First-principles data

crystal, case, theory, remark, result
a free-standing (111) film of 3 cation layers cut from cubic (Fm-3m) ZrO2, "bare, held to its symmetry", one-shot HSE06 on r²SCAN+rVV10 orbitals and geometries, not checked against measurements; keeps its phase only while its symmetry is held; the k-mesh can miss a band edge, "χ (bulk CBM, two-surface average) 2.76 eV"
free-standing (011) slab of monoclinic (P21/c) HfO2 with 7 cation layers, no adsorbates, HSE06 on r²SCAN+rVV10 geometries, not checked against measurements; the k-mesh can miss a band edge, "electron affinity Eea of the termination with the higher vacuum energy, using the bulk conduction band edge 1.89 eV; electron affinity from the bulk CBM at the surface with the lower vacuum level 1.38 eV"